1. trigonal Mg2WTe2Cl4 (P3m1), gap: HSE06, wavelength: 589, thickness: 500: r²SCAN with spin-orbit coupling, by independent particles and with the shift to HSE06's gap, where absorption reaches 1 per μm photon energy at which the absorption coefficient reaches 1 μm⁻¹ with spin-orbit coupling 1.03 eV
2. hexagonal WSi2P4 (P63/mmc), gap: HSE06, wavelength: 589, thickness: 500: r²SCAN with spin-orbit coupling, by independent particles and with the shift to HSE06's gap, where absorption reaches 1 per μm photon energy at which the absorption coefficient reaches 1 μm⁻¹ with spin-orbit coupling 0.52 eV
3. orthorhombic CsBr2Cl (Pmc21), gap: HSE06, wavelength: 589, thickness: 500: r²SCAN with spin-orbit coupling, by independent particles and with the shift to HSE06's gap, where absorption reaches 1 per μm photon energy at which the absorption coefficient reaches 1 μm⁻¹ with spin-orbit coupling 3.29 eV
4. tetragonal Sr3YSbTe3 (P4/mmm), gap: HSE06, wavelength: 589, thickness: 500: r²SCAN with spin-orbit coupling, by independent particles and with the shift to HSE06's gap, where absorption reaches 1 per μm photon energy at which the absorption coefficient reaches 1 μm⁻¹ with spin-orbit coupling 0.49 eV